Ga4Ti2Ca (I4/mmm, #139), neutral gallium self-interstitial (Ga_i), 28-atom cell by HSE => D(E) averaged from about 0.4 eV below to about 0.4 eV above EF 0.485 states/eV per atom